DFT results

S in place of one Ni atom 3.8 Å below the Ni-terminated δ-Ni2Si(100) surface, axes b < a < c, S relaxes off the site by rev-vdW-DF2 (remark: this method missed its lab check on pure metals; the clean slab may be magnetic) => reaction energy for replacing one Ni with S, consuming H2S(g) and forming H2(g) and ferromagnetic Ni(s) 1.66 eV